Computed values

Cu4In3LaO8 (space group R-3m, No. 166)
functional: TM
remark: doubtful: it includes the strain energy of another functional's geometry
energy of mixing ΔE_mix (reference states: LaCuO2 and InCuO2, both in space group R-3m): 49.11 meV/atom